When MgHgSe2 in Pmn21 is calculated with SCAN+rVV10, the E_f is -0.75 eV atom⁻¹.